First-principles data

compound	system	theory	remark	result
the reaction Rh(acac)* + O* → Rh* + CH3C(O)2CHC(CH3)O* on Rh(111)	acac: acetylacetonate	harmonic transition-state theory on rev-vdW-DF2	this method missed its lab check on barriers; the saddle is only one stage's, and another may be higher; DFT didn't follow the whole path	log10 k_fwd (s⁻¹ per site, unit coverages) at 200 °C -2.2; log10 k_fwd (s⁻¹ per site, unit coverages) at 300 °C 0.3; log10 k_fwd (s⁻¹ per site, unit coverages) at 400 °C 2.1; log10 k_b (s⁻¹ per site, unit coverages) at 300 °C 10.4
a-SiO2 functionalized with OH at 4.1 groups/nm²	O atom (in a molecule with no bond to the surface; bonded to C; accepting 2 H bonds from O) of intact adsorbed tBuCOOH, θ = 0.69 nm⁻²	PBEsol ΔSCF on r2SCAN+rVV10 geometries	not checked against measurements; one small patch, and a learned potential made the glass; the surface is metastable, as it has a lower form	core-level O 1s binding-energy shift (relative to O bonded to C in gaseous tBuCOOH) 0.23 eV